Computed values

According to r2SCAN, the 237Np Mössbauer spectrum of ZnNpO4 [Cmmm] has an isomer shift against NpAl2 (Np) of -55 mm/s. At the r2SCAN+rVV10 level, the Mössbauer signal from 237Np nuclei in K₂Np₂Se₅ [Cmce] shows an isomer shift against NpAl2 (Np) of 4 mm/s. At the r2SCAN level, the Mössbauer signal from 237Np nuclei in KCdNpCl₆ [P3̄1c] shows an isomer shift against NpAl2 (Np) of 29 mm/s. At the r2SCAN+rVV10 level, the Mössbauer signal from 237Np nuclei in KPdNpTe₃ [P2₁/m] shows an isomer shift against NpAl2 (Np) of 11 mm/s. At the r2SCAN level, the Mössbauer signal from 237Np nuclei in PbInNpBr₆ [P3̄1c] shows an isomer shift against NpAl2 (Np) of 29 mm/s. According to r2SCAN, the Mössbauer signal from 237Np nuclei in Na₃Np₃ZrS₈ [R3̄m] has an isomer shift against NpAl2 (Np) of 21 mm/s. At the r2SCAN level, the Mössbauer signal from 237Np nuclei in Rb₂KNpF₈ [I4̄m2] shows an isomer shift against NpAl2 (Np) of -35 mm/s. According to r2SCAN, the Mössbauer signal from 237Np nuclei in LiNpClF₄ [C2/m] has an isomer shift against NpAl2 (Np) of -6 mm/s. At the r2SCAN level, the 237Np Mössbauer spectrum of K2AcNpO6 [P21/c] shows an isomer shift against NpAl2 (Np) of -83 mm/s, a quadrupole coupling (Np) of 4.86 mm/s, a field gradient Vzz (Np) of 2.48 ×10²¹ V/m² and a field gradient's asymmetry (Np) of 0.90. According to r2SCAN, the Mössbauer signal from 237Np nuclei in YNiNpO₆ [P3̄1c] has an isomer shift against NpAl2 (Np) of -82 mm/s. At the r2SCAN level, the Mössbauer signal from 237Np nuclei in Eu₂MgNpO₆ [C2/m] shows an isomer shift against NpAl2 (Np) of -41 mm/s. At the r2SCAN level, the Mössbauer signal from 237Np nuclei in Na₂CeNpN₄ [P2/m] shows an isomer shift against NpAl2 (Np) of -45 mm/s. According to r2SCAN, the Mössbauer signal from 237Np nuclei in NpO₂Cl₂ [Pnma] has an isomer shift against NpAl2 (Np) of -40 mm/s. At the r2SCAN+rVV10 level, the Mössbauer signal from 237Np nuclei in RbHgNpTe₃ [Cmcm] shows an isomer shift against NpAl2 (Np) of 26 mm/s. According to r2SCAN, the Mössbauer signal from 237Np nuclei in Rb₂Tl₃NpO₆ [C2/m] has an isomer shift against NpAl2 (Np) of -81 mm/s, a quadrupole coupling (Np) of -68.55 mm/s, a field gradient Vzz (Np) of -35.0 ×10²¹ V/m² and a field gradient's asymmetry (Np) of 0.17. According to r2SCAN, the Mössbauer signal from 237Np nuclei in Rb₂NpO₄ [I4/mmm] has an isomer shift against NpAl2 (Np) of -59 mm/s. According to r2SCAN, the Mössbauer signal from 237Np nuclei in KMnNpO₆ [P312] has an isomer shift against NpAl2 (Np) of -79 mm/s. According to r2SCAN, the Mössbauer signal from 237Np nuclei in MgThNpO₆ [P3̄1c] has an isomer shift against NpAl2 (Np) of -63 mm/s. At the r2SCAN+rVV10 level, the Mössbauer signal from 237Np nuclei in K₂Tl₃NpS₆ [C2/m] shows an isomer shift against NpAl2 (Np) of -47 mm/s. According to r2SCAN+rVV10, the Mössbauer signal from 237Np nuclei in Rb₃Y₃NpSe₈ [R3̄m] has an isomer shift against NpAl2 (Np) of -1 mm/s. At the r2SCAN+rVV10 level, the Mössbauer signal from 237Np nuclei in Tl₂Np₂ZrSe₆ [C2/m] shows an isomer shift against NpAl2 (Np) of 20 mm/s. According to r2SCAN+rVV10, the Mössbauer signal from 237Np nuclei in K₂Np₂PuSe₆ [C2/m] has an isomer shift against NpAl2 (Np) of 15 mm/s. At the r2SCAN+rVV10 level, the Mössbauer signal from 237Np nuclei in KLiNp₂Se₄ [Cmcm] shows an isomer shift against NpAl2 (Np) of 24 mm/s. According to r2SCAN, the 237Np Mössbauer spectrum of Np3P4 [I-43d] has an isomer shift against NpAl2 (Np) of 0.00 mm/s.